Calculated properties

At the r2SCAN with spin–orbit coupling level, K4O8Pb3 (R-3m) shows a hole-band spin splitting of 0.00 meV, a valence-band linear Rashba/Dresselhaus spin-splitting coefficient of 0.00 eV Å, a spin splitting ΔCB of 0.00 meV and a k-linear conduction-band spin-splitting coefficient of 0.00 eV Å.

According to r2SCAN with spin–orbit coupling, C5H12F5N2P (Cc) has a hole-band spin splitting of 0.00 meV and a spin splitting ΔCB of 0.00 meV.

At the r2SCAN with spin–orbit coupling level, C2H3AgN4 (C2/c) shows a hole-band spin splitting of 0.00 meV, a valence-band linear Rashba/Dresselhaus spin-splitting coefficient of 0.00 eV Å, a spin splitting ΔCB of 0.00 meV and a k-linear conduction-band spin-splitting coefficient of 0.00 eV Å.

According to r2SCAN with spin–orbit coupling, As2BaO6 (C2/c) has a hole-band spin splitting of 0.00 meV, a valence-band linear Rashba/Dresselhaus spin-splitting coefficient of 0.00 eV Å, a spin splitting ΔCB of 0.00 meV and a k-linear conduction-band spin-splitting coefficient of 0.00 eV Å.